r2SCAN meta-GGA run on CuGeAsTe (space group R3m) finished: D_calc = 5.728 g/cm³, mean distance to the closest neighbouring atom = 2.438 angstrom, unit-cell parameter a = 4.112 angstrom, c-axis length = 20.12 angstrom, mean bond length between the Te site and its 4 nearest neighbours = 2.528 angstrom
r2SCAN meta-GGA run on IrPt2Zn (space group P4/mmm) finished: D_calc = 18.51 g/cm³, mean distance to the closest neighbouring atom = 2.709 angstrom, unit-cell parameter a = 3.831 angstrom, c-axis length = 3.959 angstrom, mean bond length between the Ir site and its 12 nearest neighbours = 2.739 angstrom
r2SCAN meta-GGA run on Nb5Zn (space group Cmmm) finished: D_calc = 8.448 g/cm³, mean distance to the closest neighbouring atom = 2.798 angstrom, unit-cell parameter a = 4.500 angstrom, unit cell dimension b = 13.50 angstrom, c-axis length = 3.430 angstrom, average nearest-neighbor distance around Nb (CN = 8) = 2.828 angstrom
r2SCAN meta-GGA run on CdCu6In (space group P-6m2) finished: D_calc = 9.245 g/cm³, mean distance to the closest neighbouring atom = 2.582 angstrom, unit-cell parameter a = 5.392 angstrom, c-axis length = 4.341 angstrom, mean bond length between the Cd site and its 12 nearest neighbours = 2.710 angstrom